{"compound": "Co2AlPb2", "space_group": "P-3m1", "system": "(0001)-plane biaxial strain: -1%", "method": "DFT (LDA)", "lattice constant a [Å]": 3.952, "lattice constant c [Å]": 6.659, "density [g/cm³]": 10.31, "mean distance to the nearest neighbour [Å]": 2.499, "shortest distance from Al to its first shell of neighbours [Å]": 2.374, "longest distance from Al to its first shell of neighbours [Å]": 2.374}
{"compound": "27R-SiC", "system": "-1% axial strain in the [1-100] direction", "method": "DFT-PBEsol", "lattice constant a [Å]": 3.059, "lattice constant c [Å]": 68.09, "density [g/cm³]": 3.239, "mean distance to the nearest neighbour [Å]": 1.876, "shortest distance from C to its first shell of neighbours [Å]": 1.875, "longest distance from C to its first shell of neighbours [Å]": 1.894, "experimental value": "unstrained SiC (27R, R3m): a = 3.08, c = 68 Å, density 3.21 g/cm³"}